Computed values

orthorhombic W2Si3Ge (No. 38) / r²SCAN (remark: doubtful: the cell and its end members may not have kept one structure) / ΔH_mix relative to WSi2 (Cmcm) and WGe2 (Cmcm) 27.31 meV per atom